Calculated properties

[transition-state theory on r2SCAN+rVV10] clean Ru(0001), reaction [C2H2N3]H* + Hf(NMe2)4 → [C2H2N3]Hf(NMe2)3* + HNMe2 (Hf(NMe2)4 = tetrakis(dimethylamido)hafnium) at a full inhibitor layer of 1,2,4-triazole (bound by triazole → C2H3N3*; 3.8 per nm²), less one molecule per cell,, A = 1.57 nm², P = 10 Pa (remark: not checked against measurements; from a constrained structure, not a true saddle; the separated products may be too high; the top may be a constrained point on the way into the layer; with estimated vibrations): log10 of the net rate per site in s⁻¹, ignoring competing reactions (150 °C) = 4.1, log10 of the net rate per site in s⁻¹, ignoring competing reactions (250 °C) = 3.7, log10 of the net rate per site in s⁻¹, ignoring competing reactions (350 °C) = 2.3
[PBEsol at r2SCAN's lattice] monoclinic hafnium dioxide (space group P21/c, monoclinic), defect pair of tin on the hafnium site and carbon on the oxygen site, charge +2, at a 3-fold site of O, C1 symmetry, local vibrational mode: the 2nd highest of 3 (remark: its lab check passed, but had no case like this): harmonic wavenumber = 942 cm-1